formula	symmetry	functional	remark	highest optical phonon frequency at Γ [cm⁻¹]
Cs2 Hf1 K2 Se4	C222	DFT (PBEsol)	without LO-TO splitting	240
Al4 Pt3 Ru1	P4/mmm	HSE12s	without LO-TO splitting	394
W5V3	Cmmm	MACE-MPA-0 (machine-learned potential)	without LO-TO splitting	282
Ge1 Hf1 Ru1	Ima2	PET-OMat-S (machine-learned potential)	without LO-TO splitting	282